Te adatom on free-standing monolayer 2H-MoTe₂ by HSE06 (remark: not checked against measurements) => energy of formation when neutral, from solid tellurium 1.12 eV, E_form of the neutral defect, Mo-rich 1.62 eV, E_form of the neutral defect, Te-rich 1.12 eV
vacancy on an inner site of S in free-standing monolayer TiS3 by rev-vdW-DF2 (remark: depends on the cell's size; the same atoms are lower as another defect; not checked against measurements) => E_form of the neutral defect relative to bulk α-S 2.44 eV, E_form of the neutral defect, Ti-rich 1.06 eV, E_form of the neutral defect, S-rich 2.44 eV
N-for-Se substitution in a suspended 2H Janus MoSSe monolayer by rev-vdW-DF2 (remark: not checked against measurements) => uncharged-defect formation energy (μ from N₂ gas and solid Se) 1.20 eV
Se adatom on free-standing monolayer 2H-WS₂ by rev-vdW-DF2 (remark: not checked against measurements) => energy of formation when neutral, from solid selenium 1.34 eV
vanadium-for-molybdenum substitution paired with an adjacent hydrogen adatom in free-standing 2H-phase monolayer MoS₂ by rev-vdW-DF2 (remark: not checked against measurements) => formation energy when neutral (from bcc V, H2 gas and bcc Mo) 0.39 eV
Rh-for-Mo substitution in a freestanding 2H-phase MoSe₂ monolayer by rev-vdW-DF2 (remark: not checked against measurements) => neutral-state formation energy (reference phases: FCC Rh, BCC Mo) 2.93 eV
C adatom on a freestanding 1T-phase SnS₂ monolayer by rev-vdW-DF2 (remark: the same atoms are lower as another defect; not checked against measurements) => formation energy when neutral (from graphite) 4.01 eV
oxygen interstitial embedded in the layer of an unsupported 2H-WSe₂ monolayer by HSE06 (remark: not checked against measurements) => neutral defect formation energy referenced to O₂ gas 0.15 eV